Computed values

A complex of Cd on the In site and a P-on-In antisite in ZB InP (q = +1) was studied in r²SCAN (remark: such values missed their lab check, which had only other elements; one k-point can split like atoms by about 0.3 eV), where its initial-state P 2p binding-energy shift from the perfect crystal (one atom 1.3 Å from the defect's centre) equals 0.87 eV, its initial-state P 2p binding-energy shift from the perfect crystal (one atom 2.1 Å from the defect's centre) equals 3.34 eV, its initial-state P 2p binding-energy shift from the perfect crystal (mean over 2 atoms 3.0 Å from the defect's centre) equals 1.10 eV, its initial-state P 2p binding-energy shift from the perfect crystal (mean over 2 atoms 3.3 Å from the defect's centre) equals -0.11 eV, its initial-state In 3d binding-energy shift from the perfect crystal (mean over 2 atoms 3.5 Å from the defect's centre) equals 0.34 eV and its initial-state In 3d binding-energy shift from the perfect crystal (mean over 2 atoms 3.6 Å from the defect's centre) equals 0.41 eV.